We ran PBEsol on ordered Hf0.5Zr0.5O2 in P-4m2 (uniaxially strained by +2.4% along [001]) and found that its ΔE vs. the undeformed cell is 5.262 meV atom⁻¹ and its uniaxial stress (+ tensile, − compressive) is 6.562 GPa.
When GeSi6 in R3m ([11-20], [1-100] shear strain component = +3%) is calculated with Tersoff (force field), the ΔE vs. the undeformed cell is 3.326 meV atom⁻¹ and the shear stress is 1.747 GPa.
We ran SevenNet-0+D3(BJ) (machine-learned potential) on octalithium plumbate in R-3 (uniaxially strained by +1.6% along [0001]) and found that its ΔE vs. the undeformed cell is 0.876 meV atom⁻¹ and its uniaxial stress (+ tensile, − compressive) is 1.971 GPa.
When GeScSb3S7 in P3m1 (uniaxially strained by -3% along [0001]) is calculated with rVV10, the ΔE vs. the undeformed cell is 3.301 meV atom⁻¹ and the uniaxial stress (+ tensile, − compressive) is -1.493 GPa.
When ordered K0.5Na0.5Pt2Se1.5S1.5 in Cm (-0.8% biaxial strain parallel to (001)) is calculated with PET-OMAD-S+D3(BJ) (machine-learned potential), the ΔE vs. the undeformed cell is 0.762 meV atom⁻¹ and the average of the two in-plane principal stresses (tension taken as positive) is -0.739 GPa.
When GaAl3P3As in Cm (+2% biaxial strain in the (001) plane) is calculated with GFN1-xTB (tight binding), the ΔE vs. the undeformed cell is 6.027 meV atom⁻¹ and the average of the two in-plane principal stresses (tension taken as positive) is 2.160 GPa.
When HfZrSnS6 in P3m1 (+1.5% biaxial strain parallel to (0001)) is calculated with PET-OMat-S+D3(BJ) (machine-learned potential), the ΔE vs. the undeformed cell is 5.010 meV atom⁻¹ and the average of the two in-plane principal stresses (tension taken as positive) is 2.332 GPa.
We ran Stillinger-Weber (force field) on ordered Cd0.2Hg0.4Zn0.4Te in Imm2 (uniaxially strained by +2.25% along [100]) and found that its ΔE vs. the undeformed cell is 2.650 meV atom⁻¹ and its uniaxial stress (+ tensile, − compressive) is 1.211 GPa.
We ran MACE-MPA-0 (machine-learned potential) on La5YO9 in P3m1 (-0.75% biaxial strain in the (11-20) plane) and found that its ΔE vs. the undeformed cell is 0.733 meV atom⁻¹ and its average of the two in-plane principal stresses (tension taken as positive) is -0.968 GPa.
When SrY2CoO5 in Immm (-2.4% biaxial strain parallel to (001)) is calculated with PET-OMat-S (machine-learned potential), the ΔE vs. the undeformed cell is 11.77 meV atom⁻¹ and the average of the two in-plane principal stresses (tension taken as positive) is -5.976 GPa.
We ran PBE on Cs6NiCdO2 in P-6m2 (-0.5% biaxial strain parallel to (10-10)) (remark: doubtful) and found that its ΔE vs. the undeformed cell is 0.148 meV atom⁻¹.
We ran PBE on ordered Ga0.875Al0.125P0.375As0.625 in Cm (uniaxially strained by -3% along [001]) and found that its ΔE vs. the undeformed cell is 7.534 meV atom⁻¹ and its uniaxial stress (+ tensile, − compressive) is -3.452 GPa.
When ordered In0.5Ga0.5Sb in P3m1 (uniaxially strained by -2.4% along [11-20]) is calculated with LDA, the ΔE vs. the undeformed cell is 3.926 meV atom⁻¹ and the uniaxial stress (+ tensile, − compressive) is -1.774 GPa.
When Fe3Ni2 in C2/m ((100) in-plane biaxial strain of +2.4%, no out-of-plane cell relaxation) is calculated with CHGNet 0.3.0 (machine-learned potential) (remark: doubtful: this method may have relaxed the cell to another structure than the given one), the ΔE vs. the undeformed cell is 11.28 meV atom⁻¹ and the average of the two in-plane principal stresses (tension taken as positive) is 6.485 GPa.
We ran PBEsol on NaBaCeAsO6 in F-43m (-3% biaxial strain parallel to (001)) and found that its ΔE vs. the undeformed cell is 27.98 meV atom⁻¹ and its average of the two in-plane principal stresses (tension taken as positive) is -11.46 GPa.
When rock-salt lanthanum nitride in Fm-3m ((001) in-plane biaxial strain of +3%, no out-of-plane cell relaxation) is calculated with MACE-MPA-0 (machine-learned potential), the ΔE vs. the undeformed cell is 26.04 meV atom⁻¹ and the average of the two in-plane principal stresses (tension taken as positive) is 6.837 GPa.
When BaSrHf2O6 in P4/mmm (-0.5% biaxial strain in the (001) plane) is calculated with PBEsol, the ΔE vs. the undeformed cell is 1.023 meV atom⁻¹ and the average of the two in-plane principal stresses (tension taken as positive) is -2.057 GPa.
When ordered Mg0.2Zn0.8O in Cm (+0.5% biaxial strain parallel to (100)) is calculated with PET-OMAD-S (machine-learned potential), the ΔE vs. the undeformed cell is 0.373 meV atom⁻¹ and the average of the two in-plane principal stresses (tension taken as positive) is 0.966 GPa.
We ran r2SCAN on a 2D slab of CdBrI (+1.6% in-plane biaxial strain) and found that its ΔE vs. the undeformed cell is 2.917 meV atom⁻¹ and its average in-plane stress (tensile positive) is 0.580 N/m.
When ordered Sn0.0625Ge0.1875Si0.75 in R3m (+1.5% biaxial strain parallel to (0001)) is calculated with PET-MAD-S 1.6 (machine-learned potential), the ΔE vs. the undeformed cell is 5.252 meV atom⁻¹ and the average of the two in-plane principal stresses (tension taken as positive) is 2.563 GPa.
When LaPd2 in P6/mmm (+2% biaxial strain parallel to (0001)) is calculated with PBE (remark: doubtful), the ΔE vs. the undeformed cell is 9.949 meV atom⁻¹.
When SrHfTa2O8 in Cm (+0.75% biaxial strain parallel to (001)) is calculated with PBEsol, the ΔE vs. the undeformed cell is 0.636 meV atom⁻¹ and the average of the two in-plane principal stresses (tension taken as positive) is 1.443 GPa.
We ran SevenNet-0 (machine-learned potential) on La3Y3TaNbO14 in P1 (+1.6% biaxial strain parallel to (001)) and found that its ΔE vs. the undeformed cell is 4.555 meV atom⁻¹ and its average of the two in-plane principal stresses (tension taken as positive) is 3.106 GPa.
When ordered Ge0.5Si0.5O2 in C2 (+3% biaxial strain parallel to (001)) is calculated with PBE, the ΔE vs. the undeformed cell is 5.858 meV atom⁻¹ and the average of the two in-plane principal stresses (tension taken as positive) is 2.016 GPa.
When SnSi2O6 in C222 (+1.2% uniaxial strain along [010]) is calculated with PBEsol, the ΔE vs. the undeformed cell is 0.375 meV atom⁻¹ and the uniaxial stress (+ tensile, − compressive) is 0.616 GPa.
When indium monosulfide in Pnnm ([100], [001] shear strain component = +3%) is calculated with PBEsol, the ΔE vs. the undeformed cell is 1.327 meV atom⁻¹ and the shear stress is 0.627 GPa.
When ilmenite-type MnSnO3 in R-3 (-3% biaxial strain in the (0001) plane) is calculated with rigid-ion Morse (force field), the ΔE vs. the undeformed cell is 21.82 meV atom⁻¹ and the average of the two in-plane principal stresses (tension taken as positive) is -9.857 GPa.
When GeSi3C in Cm (+1% biaxial strain in the (001) plane) is calculated with PET-OMat-S (machine-learned potential), the ΔE vs. the undeformed cell is 2.081 meV atom⁻¹ and the average of the two in-plane principal stresses (tension taken as positive) is 1.995 GPa.
We ran PBE on ordered Sn0.75Ge0.25O2 in C2/m (uniaxially strained by -4.5% along [100]) and found that its ΔE vs. the undeformed cell is 9.558 meV atom⁻¹ and its uniaxial stress (+ tensile, − compressive) is -5.500 GPa.
We ran PET-OMat-S (machine-learned potential) on ordered Hg0.5Zn0.5Te in P-4m2 (-1.5% biaxial strain parallel to (110)) and found that its ΔE vs. the undeformed cell is 2.140 meV atom⁻¹ and its average of the two in-plane principal stresses (tension taken as positive) is -0.707 GPa.
We ran SevenNet-0 (machine-learned potential) on hafnium oxide in Pbca (+0.8% biaxial strain parallel to (001)) and found that its ΔE vs. the undeformed cell is 1.816 meV atom⁻¹ and its average of the two in-plane principal stresses (tension taken as positive) is 3.115 GPa.
We ran SevenNet-l3i5 (machine-learned potential) on half-Heusler LiMgAs (uniaxially strained by +1.5% along [001]) and found that its ΔE vs. the undeformed cell is 0.938 meV atom⁻¹ and its uniaxial stress (+ tensile, − compressive) is 1.009 GPa.